Calculated properties

According to G0W0@ωB97X-D3(BJ)//ωB97X-D3(BJ), gaseous SiF3(NMe2) (name: (dimethylamino)trifluorosilane) has an IE of occupied level 13, numbered from the top with degenerate levels merged of 19.7 eV.

At the G0W0@ωB97X-D3(BJ)//ωB97X-D3(BJ) level, gaseous Co(CF3)(CO)3 (name: tricarbonyl(trifluoromethyl)cobalt) (remark: not checked against measurements; a ground state's spin is unsure) shows an IE of occupied level 13, numbered from the top with degenerate levels merged of 18.4 eV, an IE of occupied level 14, numbered from the top with degenerate levels merged of 19.0 eV, an IE of occupied level 15, numbered from the top with degenerate levels merged of 19.8 eV, an IE of occupied level 16, numbered from the top with degenerate levels merged of 20.4 eV, an IE of occupied level 17, numbered from the top with degenerate levels merged of 22.3 eV and an IE of occupied level 18, numbered from the top with degenerate levels merged of 35.9 eV.

At the G0W0@ωB97X-D3(BJ)//ωB97X-D3(BJ) level, gaseous Mo(EtCp)(CO)(NO) (name: carbonyl(ethylcyclopentadienyl)(nitrosyl)molybdenum) (remark: not checked against measurements) shows an IE of occupied level 13, numbered from the top with degenerate levels merged of 15.8 eV, an IE of occupied level 14, numbered from the top with degenerate levels merged of 17.2 eV, an IE of occupied level 15, numbered from the top with degenerate levels merged of 18.0 eV, an IE of occupied level 16, numbered from the top with degenerate levels merged of 18.1 eV, an IE of occupied level 17, numbered from the top with degenerate levels merged of 18.5 eV and an IE of occupied level 18, numbered from the top with degenerate levels merged of 20.6 eV.

According to G0W0@ωB97X-D3(BJ)//ωB97X-D3(BJ), gaseous Ti(NMe2)4 (name: tetrakis(dimethylamido)titanium (TDMAT)) (remark: not checked against measurements) has an IE of occupied level 13, numbered from the top with degenerate levels merged of 22.5 eV and an IE of occupied level 14, numbered from the top with degenerate levels merged of 26.7 eV.

According to G0W0@ωB97X-D3(BJ)//ωB97X-D3(BJ), gaseous RhCl2(OH) (name: dichloro(hydroxo)rhodium) (remark: not checked against measurements; a ground state's spin is unsure) has an IE of occupied level 13, numbered from the top with degenerate levels merged of 31.5 eV.

At the G0W0@ωB97X-D3(BJ)//ωB97X-D3(BJ) level, gaseous SiH(OH)2 (name: hydridodihydroxosilicon) (remark: not checked against measurements) shows an IE of occupied level 13, numbered from the top with degenerate levels merged of 31.6 eV and an IE of occupied level 14, numbered from the top with degenerate levels merged of 32.1 eV.

According to G0W0@ωB97X-D3(BJ)//ωB97X-D3(BJ), gaseous MoO2Br2 (name: dibromodioxomolybdenum) (remark: not checked against measurements) has an IE of occupied level 13, numbered from the top with degenerate levels merged of 29.0 eV.

According to G0W0@ωB97X-D3(BJ)//ωB97X-D3(BJ), gaseous Si(nPr) (name: propylsilicon) (remark: not checked against measurements) has an IE of occupied level 13, numbered from the top with degenerate levels merged of 25.0 eV.

According to G0W0@ωB97X-D3(BJ)//ωB97X-D3(BJ), gaseous TiCpBr2 (name: dibromo(cyclopentadienyl)titanium) (remark: not checked against measurements) has an IE of occupied level 13, numbered from the top with degenerate levels merged of 18.4 eV, an IE of occupied level 14, numbered from the top with degenerate levels merged of 18.9 eV, an IE of occupied level 15, numbered from the top with degenerate levels merged of 23.2 eV, an IE of occupied level 16, numbered from the top with degenerate levels merged of 23.4 eV and an IE of occupied level 17, numbered from the top with degenerate levels merged of 27.9 eV.

According to G0W0@ωB97X-D3(BJ)//ωB97X-D3(BJ), gaseous NbCl4(NHtBu) (name: (tert-butylamido)tetrachloroniobium) (remark: not checked against measurements) has an IE of occupied level 13, numbered from the top with degenerate levels merged of 13.7 eV, an IE of occupied level 14, numbered from the top with degenerate levels merged of 14.2 eV, an IE of occupied level 15, numbered from the top with degenerate levels merged of 14.7 eV, an IE of occupied level 16, numbered from the top with degenerate levels merged of 15.2 eV, an IE of occupied level 17, numbered from the top with degenerate levels merged of 16.0 eV and an IE of occupied level 18, numbered from the top with degenerate levels merged of 16.4 eV.

At the G0W0@ωB97X-D3(BJ)//ωB97X-D3(BJ) level, gaseous GaMeBr (name: bromo(methyl)gallium) (remark: not checked against measurements) shows an IE of occupied level 13, numbered from the top with degenerate levels merged of 26.7 eV.

According to G0W0@ωB97X-D3(BJ)//ωB97X-D3(BJ), gaseous NiCl2 (name: nickel dichloride) (remark: not checked against measurements) has an IE of occupied level 13, numbered from the top with degenerate levels merged of 25.0 eV and an IE of occupied level 14, numbered from the top with degenerate levels merged of 25.2 eV.

According to G0W0@ωB97X-D3(BJ)//ωB97X-D3(BJ), gaseous MoO2Cl2(SMe2) (name: dichloro(dimethyl sulfide)dioxomolybdenum) (remark: not checked against measurements) has an IE of occupied level 13, numbered from the top with degenerate levels merged of 15.0 eV, an IE of occupied level 14, numbered from the top with degenerate levels merged of 15.2 eV, an IE of occupied level 15, numbered from the top with degenerate levels merged of 15.8 eV, an IE of occupied level 16, numbered from the top with degenerate levels merged of 16.5 eV, an IE of occupied level 17, numbered from the top with degenerate levels merged of 20.9 eV and an IE of occupied level 18, numbered from the top with degenerate levels merged of 23.9 eV.

According to G0W0@ωB97X-D3(BJ)//ωB97X-D3(BJ), gaseous ZrCl3(NMe2) (name: trichloro(dimethylamido)zirconium) (remark: not checked against measurements) has an IE of occupied level 13, numbered from the top with degenerate levels merged of 16.3 eV, an IE of occupied level 14, numbered from the top with degenerate levels merged of 16.6 eV, an IE of occupied level 15, numbered from the top with degenerate levels merged of 20.7 eV, an IE of occupied level 16, numbered from the top with degenerate levels merged of 23.8 eV, an IE of occupied level 17, numbered from the top with degenerate levels merged of 24.2 eV and an IE of occupied level 18, numbered from the top with degenerate levels merged of 28.0 eV.

At the G0W0@ωB97X-D3(BJ)//ωB97X-D3(BJ) level, gaseous SnH2(iPr) (name: dihydrido(isopropyl)tin) (remark: not checked against measurements) shows an IE of occupied level 13, numbered from the top with degenerate levels merged of 16.5 eV, an IE of occupied level 14, numbered from the top with degenerate levels merged of 19.2 eV, an IE of occupied level 15, numbered from the top with degenerate levels merged of 22.4 eV and an IE of occupied level 16, numbered from the top with degenerate levels merged of 24.8 eV.

At the G0W0@ωB97X-D3(BJ)//ωB97X-D3(BJ) level, gaseous AsH(NMe2) (name: (dimethylamido)hydridoarsenic) (remark: not checked against measurements) shows an IE of occupied level 13, numbered from the top with degenerate levels merged of 18.9 eV, an IE of occupied level 14, numbered from the top with degenerate levels merged of 21.2 eV, an IE of occupied level 15, numbered from the top with degenerate levels merged of 21.3 eV, an IE of occupied level 16, numbered from the top with degenerate levels merged of 23.3 eV and an IE of occupied level 17, numbered from the top with degenerate levels merged of 28.1 eV.

According to G0W0@ωB97X-D3(BJ)//ωB97X-D3(BJ), gaseous InMe(OAc) (name: (acetato)(methyl)indium) (remark: not checked against measurements) has an IE of occupied level 13, numbered from the top with degenerate levels merged of 18.2 eV, an IE of occupied level 14, numbered from the top with degenerate levels merged of 21.9 eV, an IE of occupied level 15, numbered from the top with degenerate levels merged of 24.1 eV, an IE of occupied level 16, numbered from the top with degenerate levels merged of 24.3 eV, an IE of occupied level 17, numbered from the top with degenerate levels merged of 24.3 eV and an IE of occupied level 18, numbered from the top with degenerate levels merged of 24.4 eV.

At the G0W0@ωB97X-D3(BJ)//ωB97X-D3(BJ) level, gaseous MoCpBr (name: bromo(cyclopentadienyl)molybdenum) (remark: not checked against measurements) shows an IE of occupied level 13, numbered from the top with degenerate levels merged of 18.2 eV, an IE of occupied level 14, numbered from the top with degenerate levels merged of 18.6 eV, an IE of occupied level 15, numbered from the top with degenerate levels merged of 22.9 eV, an IE of occupied level 16, numbered from the top with degenerate levels merged of 23.2 eV and an IE of occupied level 17, numbered from the top with degenerate levels merged of 27.5 eV.

According to G0W0@ωB97X-D3(BJ)//ωB97X-D3(BJ), gaseous Ir(Me-amd)(C2H4) (name: (N,N'-dimethylacetamidinato)(ethylene)iridium) (remark: not checked against measurements) has an IE of occupied level 13, numbered from the top with degenerate levels merged of 14.5 eV, an IE of occupied level 14, numbered from the top with degenerate levels merged of 14.9 eV, an IE of occupied level 15, numbered from the top with degenerate levels merged of 15.2 eV, an IE of occupied level 16, numbered from the top with degenerate levels merged of 15.8 eV, an IE of occupied level 17, numbered from the top with degenerate levels merged of 16.5 eV and an IE of occupied level 18, numbered from the top with degenerate levels merged of 17.5 eV.

According to G0W0@ωB97X-D3(BJ)//ωB97X-D3(BJ), gaseous CoCp(CO)(N2) (name: carbonyl(cyclopentadienyl)(dinitrogen)cobalt) (remark: not checked against measurements; a ground state's spin is unsure) has an IE of occupied level 13, numbered from the top with degenerate levels merged of 16.3 eV, an IE of occupied level 14, numbered from the top with degenerate levels merged of 17.8 eV, an IE of occupied level 15, numbered from the top with degenerate levels merged of 18.2 eV, an IE of occupied level 16, numbered from the top with degenerate levels merged of 18.5 eV, an IE of occupied level 17, numbered from the top with degenerate levels merged of 19.9 eV and an IE of occupied level 18, numbered from the top with degenerate levels merged of 22.8 eV.

At the G0W0@ωB97X-D3(BJ)//ωB97X-D3(BJ) level, gaseous Mo(NtBu)2 (name: bis(tert-butylimido)molybdenum) (remark: not checked against measurements; a ground state's spin is unsure) shows an IE of occupied level 13, numbered from the top with degenerate levels merged of 13.7 eV, an IE of occupied level 14, numbered from the top with degenerate levels merged of 14.9 eV, an IE of occupied level 15, numbered from the top with degenerate levels merged of 15.1 eV, an IE of occupied level 16, numbered from the top with degenerate levels merged of 15.3 eV, an IE of occupied level 17, numbered from the top with degenerate levels merged of 17.4 eV and an IE of occupied level 18, numbered from the top with degenerate levels merged of 22.1 eV.

According to G0W0@ωB97X-D3(BJ)//ωB97X-D3(BJ), gaseous Zr(NMe2)3(SMe) (name: tris(dimethylamido)(methanethiolato)zirconium) (remark: not checked against measurements) has an IE of occupied level 13, numbered from the top with degenerate levels merged of 15.4 eV, an IE of occupied level 14, numbered from the top with degenerate levels merged of 15.9 eV, an IE of occupied level 15, numbered from the top with degenerate levels merged of 19.0 eV, an IE of occupied level 16, numbered from the top with degenerate levels merged of 19.7 eV, an IE of occupied level 17, numbered from the top with degenerate levels merged of 22.8 eV and an IE of occupied level 18, numbered from the top with degenerate levels merged of 23.2 eV.

According to G0W0@ωB97X-D3(BJ)//ωB97X-D3(BJ), gaseous WF4(OH) (name: tetrafluoro(hydroxo)tungsten) (remark: not checked against measurements) has an IE of occupied level 13, numbered from the top with degenerate levels merged of 17.7 eV, an IE of occupied level 14, numbered from the top with degenerate levels merged of 18.5 eV, an IE of occupied level 15, numbered from the top with degenerate levels merged of 18.8 eV, an IE of occupied level 16, numbered from the top with degenerate levels merged of 32.4 eV, an IE of occupied level 17, numbered from the top with degenerate levels merged of 36.1 eV and an IE of occupied level 18, numbered from the top with degenerate levels merged of 37.0 eV.

According to G0W0@ωB97X-D3(BJ)//ωB97X-D3(BJ), gaseous Cu(nacnac)(PH3) (name: (N,N'-dimethyl-2,4-pentanediiminato)(phosphine)copper) (remark: not checked against measurements) has an IE of occupied level 13, numbered from the top with degenerate levels merged of 12.4 eV, an IE of occupied level 14, numbered from the top with degenerate levels merged of 13.5 eV, an IE of occupied level 15, numbered from the top with degenerate levels merged of 13.7 eV, an IE of occupied level 16, numbered from the top with degenerate levels merged of 14.0 eV, an IE of occupied level 17, numbered from the top with degenerate levels merged of 14.2 eV and an IE of occupied level 18, numbered from the top with degenerate levels merged of 14.3 eV.

At the G0W0@ωB97X-D3(BJ)//ωB97X-D3(BJ) level, gaseous W(PF3) (name: (trifluorophosphine)tungsten) (remark: not checked against measurements; a ground state's spin is unsure) shows an IE of occupied level 13, numbered from the top with degenerate levels merged of 17.8 eV, an IE of occupied level 14, numbered from the top with degenerate levels merged of 18.5 eV, an IE of occupied level 15, numbered from the top with degenerate levels merged of 21.7 eV, an IE of occupied level 16, numbered from the top with degenerate levels merged of 37.3 eV and an IE of occupied level 17, numbered from the top with degenerate levels merged of 38.8 eV.

At the G0W0@ωB97X-D3(BJ)//ωB97X-D3(BJ) level, gaseous RhCp(C2Me2) (name: (2-butyne)(cyclopentadienyl)rhodium) (remark: not checked against measurements) shows an IE of occupied level 13, numbered from the top with degenerate levels merged of 14.2 eV, an IE of occupied level 14, numbered from the top with degenerate levels merged of 14.4 eV, an IE of occupied level 15, numbered from the top with degenerate levels merged of 14.6 eV, an IE of occupied level 16, numbered from the top with degenerate levels merged of 15.9 eV, an IE of occupied level 17, numbered from the top with degenerate levels merged of 17.6 eV and an IE of occupied level 18, numbered from the top with degenerate levels merged of 18.0 eV.

At the G0W0@ωB97X-D3(BJ)//ωB97X-D3(BJ) level, gaseous Ti(MeCp)Br3 (name: tribromo(methylcyclopentadienyl)titanium) (remark: not checked against measurements) shows an IE of occupied level 13, numbered from the top with degenerate levels merged of 15.3 eV, an IE of occupied level 14, numbered from the top with degenerate levels merged of 15.3 eV, an IE of occupied level 15, numbered from the top with degenerate levels merged of 17.7 eV, an IE of occupied level 16, numbered from the top with degenerate levels merged of 18.7 eV, an IE of occupied level 17, numbered from the top with degenerate levels merged of 19.1 eV and an IE of occupied level 18, numbered from the top with degenerate levels merged of 22.3 eV.

According to G0W0@ωB97X-D3(BJ)//ωB97X-D3(BJ), gaseous S(OEt)2 (name: diethoxosulfur) has an IE of occupied level 13, numbered from the top with degenerate levels merged of 19.9 eV.

According to G0W0@ωB97X-D3(BJ)//ωB97X-D3(BJ), gaseous Mo(NMe2)2 (name: bis(dimethylamido)molybdenum) (remark: not checked against measurements) has an IE of occupied level 13, numbered from the top with degenerate levels merged of 12.9 eV, an IE of occupied level 14, numbered from the top with degenerate levels merged of 13.6 eV, an IE of occupied level 15, numbered from the top with degenerate levels merged of 14.9 eV, an IE of occupied level 16, numbered from the top with degenerate levels merged of 15.2 eV, an IE of occupied level 17, numbered from the top with degenerate levels merged of 15.5 eV and an IE of occupied level 18, numbered from the top with degenerate levels merged of 15.7 eV.

At the G0W0@ωB97X-D3(BJ)//ωB97X-D3(BJ) level, gaseous SiMe2(NMe2)2 (name: bis(dimethylamino)dimethylsilane) (remark: not checked against measurements) shows an IE of occupied level 13, numbered from the top with degenerate levels merged of 20.1 eV, an IE of occupied level 14, numbered from the top with degenerate levels merged of 20.5 eV, an IE of occupied level 15, numbered from the top with degenerate levels merged of 21.9 eV, an IE of occupied level 16, numbered from the top with degenerate levels merged of 22.7 eV and an IE of occupied level 17, numbered from the top with degenerate levels merged of 27.4 eV.

At the G0W0@ωB97X-D3(BJ)//ωB97X-D3(BJ) level, gaseous GeMe2(vinyl) (name: dimethyl(vinyl)germanium) (remark: not checked against measurements) shows an IE of occupied level 13, numbered from the top with degenerate levels merged of 22.1 eV, an IE of occupied level 14, numbered from the top with degenerate levels merged of 22.6 eV and an IE of occupied level 15, numbered from the top with degenerate levels merged of 24.0 eV.

At the G0W0@ωB97X-D3(BJ)//ωB97X-D3(BJ) level, gaseous HfCpMe2 (name: (cyclopentadienyl)dimethylhafnium) (remark: not checked against measurements) shows an IE of occupied level 13, numbered from the top with degenerate levels merged of 22.8 eV, an IE of occupied level 14, numbered from the top with degenerate levels merged of 27.2 eV and an IE of occupied level 15, numbered from the top with degenerate levels merged of 39.3 eV.